- single Br-for-Mo substitution 4.1 Å under the terminating Si plane of Mo3Si(110): rev-vdW-DF2 (remark: this method missed its lab check on pure metals) substitution energy (Br taken from gaseous HBr minus ½ H2, Mo returned to solid Mo) 4.49 eV